First-principles data

At the r²SCAN on r²SCAN+rVV10 geometries level, a surface O atom (bonded to Ga, Zn and In, and to Ga of the adsorbate; 1.8 Å below the adsorbate-free surface's top heavy atom) beside reacted GaMe3 (split into C2H6Ga (on O) and CH3 (on Ga)) on bare a-InGaZnO$_{4}$ surface (surface coverage 0.86 nm⁻²) (remark: one small patch, and a learned potential made the glass; other products may be lower) shows a ground-state Bader charge of O of -1.30 e and a Bader charge of O with the core hole (hole charge included) of -0.82 e.

According to r2SCAN, Al on Sn's site in rutile SnO2 (space group P42/mnm) (charge -1) has a q$_{Bader}$(O) averaged over 6 atoms 2.0 Å from the defect center of -1.36 e, a q$_{Bader}$(Sn) averaged over 2 atoms 3.1 Å from the defect center of 2.56 e, a q$_{Bader}$(O) averaged over 4 atoms 3.6 Å from the defect center of -1.29 e and a q$_{Bader}$(Sn) averaged over 3 atoms 3.7 Å from the defect center of 2.56 e.

According to r2SCAN, carbon at an interstitial site ($\mathrm{C_{i}}$) in monoclinic zirconia (charge +2, atom: O with 1 C at 1.31 Å and 3 Zr at 2.27 to 2.50 Å, 1.3 Å from the defect) has a ground-state Bader charge of O of -1.31 e and an O Bader charge variation ΔQ with respect to the perfect lattice of -0.01 e.

At the r²SCAN on r²SCAN+rVV10 geometries level, an O atom (in C9H17HfN2O3; bonded to H and O; donating an H bond to O) of the adsorbed product of the step O-Hf(C5H5)(NMe2)2* + O3 → O-Hf(C5H5)(NMe2)(NMeCH2-OOOH)* (earlier: HfCp(NMe2)3 binds at O-H and loses NMe2 as HNMe2) on α-cristobalite SiO$_{2}$(101) with 4.9 Q³ silanols/nm² (surface coverage 0.61 nm⁻²) (remark: the product may have lower forms) shows a ground-state Bader charge of O of -0.64 e.

According to r²SCAN on r²SCAN+rVV10 geometries, a surface O atom (bonded to 3 Hf; 4.7 Å below the adsorbate-free surface's top heavy atom; one of 3 alike) beside intact adsorbed acetylacetone (enol) on fluorinated monoclinic HfO2(-111), with 18.3 F per nm² (coverage 0.76 per nm²) (remark: the surface is metastable, as it has a lower form; a bond of the surface opens) has a ground-state Bader charge of O of -1.27 e, a Bader charge of O with the core hole (hole charge included) of -0.77 e and a spread of the O 1s initial-state shifts across like atoms (highest minus lowest) of 0.34 eV.

According to r²SCAN on r²SCAN+rVV10 geometries, an O atom (bonded to C, and to Ir of the surface) of intact adsorbed CoCp(CO)2 on adsorbate-free Ir (111) facet (surface coverage 0.98 nm⁻²) (remark: partly dissociated, with a bond stretched by over 18%; at best metastable, as a reacted form is lower) has a ground-state Bader charge of O of -1.10 e, a Bader charge of O with the core hole (hole charge included) of -0.75 e and an adsorbate's uptake of Bader electrons in response to core ionisation (overstates the charge transfer) of 0.85.

At the r²SCAN on r²SCAN+rVV10 geometries level, an O atom (in C5O5W; bonded to C; O-C 1.15 Å; one of 3 alike) of reacted W(CO)6 (split into C5O5W (on Mo and O) and CO (on Mo)) on 0.5 ML O(3-fold hollow)/Mo(110)-(2×1) (surface coverage 0.89 nm⁻²) (remark: other products may be lower) shows a ground-state Bader charge of O of -1.14 e, a Bader charge of O with the core hole (hole charge included) of -0.73 e, an adsorbate's uptake of Bader electrons in response to core ionisation (overstates the charge transfer) of 0.69 and a spread of the O 1s initial-state shifts across like atoms (highest minus lowest) of 0.48 eV.

According to r²SCAN on r²SCAN+rVV10 geometries, an O atom (bonded to H and S) of gaseous methanesulfonic acid (MeSO3H) (isolated molecule) has a ground-state Bader charge of O of -1.25 e and a Bader charge of O with the core hole (hole charge included) of -0.75 e.

According to r²SCAN on r²SCAN+rVV10 geometries, an O atom (bonded to Ru) of intact adsorbed RuO4 on adsorbate-free Ru (0001) facet (surface coverage 0.99 nm⁻²) (remark: partly dissociated, with a bond stretched by over 18%; at best metastable, as a reacted form is lower) has a ground-state Bader charge of O of -0.57 e, a Bader charge of O with the core hole (hole charge included) of -0.50 e and an adsorbate's uptake of Bader electrons in response to core ionisation (overstates the charge transfer) of 1.00.

At the r²SCAN on r²SCAN+rVV10 geometries level, an O atom (in C5CrO5; bonded to C and Cr) of reacted Cr(CO)6 (split into C5CrO5 (on Al and Ru) and CO (on Al and Ru)) on clean RuAl(110) (surface coverage 1.00 nm⁻²) (remark: other products may be lower) shows a ground-state Bader charge of O of -1.15 e, a Bader charge of O with the core hole (hole charge included) of -0.75 e and an adsorbate's uptake of Bader electrons in response to core ionisation (overstates the charge transfer) of 0.99.

At the r²SCAN on r²SCAN+rVV10 geometries level, a surface O atom (bonded to H and 3 Mg, and to Mg of the adsorbate; donating an H bond to O; 0.3 Å above the adsorbate-free surface's top heavy atom) beside the adsorbed product of the step O-H* + O-Mg(C5H5)* → (O)2Mg* + CpH (earlier: MgCp2 binds at O-H and loses Cp as CpH) on MgO(111) after surface hydroxylation, with 13.1 OH/nm² in bridging positions (surface coverage 1.09 nm⁻²) (remark: the product may have lower forms) shows a ground-state Bader charge of O of -1.51 e and a Bader charge of O with the core hole (hole charge included) of -0.90 e.

According to r2SCAN, interstitial H in tetragonal SrTiO3 (space group I4/mcm) (charge +1) has an O Bader charge (one atom, 4.0 Å from the defect center) of -1.27 e.

At the r2SCAN level, O trapped at a vacancy of Al in copper dialuminide (space group I4/mcm) (O in 3-fold Al coordination) shows an O Bader charge of -1.74 e and a V$_{Bader}$(O) of 14.4 Å^3.

At the r²SCAN on r²SCAN+rVV10 geometries level, an O atom (bonded to C, and to Al of the surface) of intact adsorbed MeCHO on amorphous Al$_{2}$O$_{3}$ with 7.2 OH groups/nm² (surface coverage 0.90 nm⁻²) (remark: one small patch, and a learned potential made the glass; the surface is metastable, as it has a lower form; at best metastable, as a reacted form is lower; less sure, as electrons probably drifted into a level that the hole pulls down) shows a Bader charge of O with the core hole (hole charge included) of -0.74 e and an adsorbate's uptake of Bader electrons in response to core ionisation (overstates the charge transfer) of 0.27.

According to r2SCAN, an oxygen–nitrogen defect pair ($\mathrm{O_{i}}$–$\mathrm{N_{i}}$) in 4H-silicon carbide (space group P6$_{3}$mc) (4H polytype, charge -1, on the C site with 4 Si at 1.88 to 1.90 Å, atom: O with 1 C at 1.44 Å and 3 Si at 1.84 to 2.00 Å, part of the defect) has a ground-state Bader charge of O of -1.46 e.

According to r²SCAN on r²SCAN+rVV10 geometries, a surface O atom (bonded to H and 2 Ti; level with the adsorbate-free surface's top heavy atom) beside reacted hexafluoroacetylacetone (enol) (split into C5HF6O2 (on Ti) and H (on O)) on clean anatase-TiO$_{2}$(101) slab (surface coverage 0.86 nm⁻²) (remark: other products may be lower) has a ground-state Bader charge of O of -1.25 e and a Bader charge of O with the core hole (hole charge included) of -0.80 e.

According to r2SCAN, an added O atom (bonded to 5 Ti at 2.08 to 2.20 Å; 2.3 Å into the electrode from the electrode's outer plane) at interstitial O (2.3 Å into the electrode from the electrode's outer plane) in a stack of amorphous HfO$_{2}$ capacitor with TiN(001) electrodes and 5.2 excess O atoms per nm² (remark: one small model of the interface; the stack has a lower, rebuilt form; includes a wider rearrangement of the stack) has a ground-state Bader charge of O of -1.41 e.

At the r²SCAN on r²SCAN+rVV10 geometries level, an O atom (in C5MoO5; bonded to C, and to W of the surface) of the adsorbed product of the step Mo(CO)6 → Mo(CO)5* + CO* on adsorbate-free W (110) facet (surface coverage 0.88 nm⁻²) (remark: the product may have lower forms) shows a ground-state Bader charge of O of -1.13 e, a Bader charge of O with the core hole (hole charge included) of -0.75 e and an adsorbate's uptake of Bader electrons in response to core ionisation (overstates the charge transfer) of 0.86.

At the r2SCAN level, a tin–sulfur defect pair (SnZn–SO) in wurtzite zinc oxide (space group P6$_{3}$mc) (q = +2) shows a q$_{Bader}$(O) averaged over 3 atoms 2.4 Å from the defect center of -1.27 e, a q$_{Bader}$(Zn) averaged over 3 atoms 2.9 Å from the defect center of 1.21 e, an O Bader charge (one atom, 3.4 Å from the defect center) of -1.30 e, a q$_{Bader}$(O) averaged over 3 atoms 3.6 Å from the defect center of -1.26 e, a q$_{Bader}$(Zn) averaged over 3 atoms 4.0 Å from the defect center of 1.27 e and a Zn Bader charge (one atom, 4.5 Å from the defect center) of 1.29 e.

At the r2SCAN level, a beryllium dopant on a gallium site (BeGa) in beta-gallium oxide (space group C2/m) (-1 charge state, on the gallium site with 4 oxygen neighbors between 1.84 and 1.87 Å) shows an O Bader charge (one atom, 3.3 Å from the defect center) of -1.29 e, a q$_{Bader}$(O) averaged over 3 atoms 3.4 Å from the defect center of -1.30 e and a q$_{Bader}$(Ga) averaged over 2 atoms 3.4 Å from the defect center of 1.99 e.

According to r2SCAN, a vacancy–aluminum defect pair (VO–AlZr) in ordered Hf$_{0.5}$Zr$_{0.5}$O$_{2}$ (space group Pc) (polar o-phase, (001) planes stacked Hf/Zr/Hf/Zr, q = -1, O site with 2 × d(Hf–O) of 2.12–2.24 Å and 2 × d(Zr–O) of 2.15–2.26 Å) (remark: the vacancy's electrons may be shared out unevenly) has a q$_{Bader}$(O) averaged over 2 atoms 2.9 Å from the defect center of -1.35 e, a Hf Bader charge (one atom, 3.0 Å from the defect center) of 2.32 e, an O Bader charge (one atom, 3.0 Å from the defect center) of -1.41 e, an O Bader charge (one atom, 3.1 Å from the defect center) of -1.32 e, an O Bader charge (one atom, 3.3 Å from the defect center) of -1.36 e and an O Bader charge (one atom, 3.5 Å from the defect center) of -1.31 e.

At the r2SCAN level, an O atom (bonded to 4 Hf at 2.11 to 2.27 Å; 3.3 Å into the amorphous HfO2 from the electrode's outer plane) in a stack of amorphous HfO2 between Ru(0001) electrodes (remark: one small model of the interface; the stack has a lower, rebuilt form) shows a ground-state Bader charge of O of -1.40 e and a number of electrons gained by the core-ionized atom in bands within ~1 eV of E$_{F}$ of -0.01.

According to r²SCAN on r²SCAN+rVV10 geometries, a surface O atom (bonded to 3 La, and to Si of the adsorbate; 0.5 Å above the adsorbate-free surface's top heavy atom) beside the adsorbed product of the step SiMe3(NMe2) → SiMe3* + NMe2* on clean hexagonal La$_{2}$O$_{3}$(0001) (surface coverage 0.83 nm⁻²) (remark: the product may have lower forms; a little less sure, as it converged slowly) has a Bader charge of O with the core hole (hole charge included) of -0.92 e.

According to r²SCAN on r²SCAN+rVV10 geometries, a surface O atom (bonded to 2 Si; 2.8 Å below the surface's top heavy atom; one of 5 alike) of amorphous Si2N2O with 1.7 NH2, 3.4 OH and 3.4 NH per nm² (remark: one small patch, and a learned potential made the glass; the surface is metastable, as it has a lower form) has a ground-state Bader charge of O of -1.64 e, a Bader charge of O with the core hole (hole charge included) of -0.93 e and a spread of the O 1s initial-state shifts across like atoms (highest minus lowest) of 0.37 eV.